At the r2SCAN+rVV10 level, GeTeSe4 (Cm, No. 8) shows a computed least direct gap of 0.90 eV.
At the hybrid DFT (HSE06) level, Cd3IrO6 (P21/c, No. 14) shows a computed least direct gap of 1.53 eV.
At the hybrid DFT (HSE06) level, Nb9VO25 (I-4) shows a computed least direct gap of 3.73 eV.
According to hybrid DFT (HSE06), LiScO2 (Pnma, No. 62) has a computed least direct gap of 5.89 eV.